Calculated properties

crystal & symmetry & method & calculated band gap [eV] \\
\hline
CsRbH2Cl4 & I422 & evGW0@r²SCAN & 8.56 \\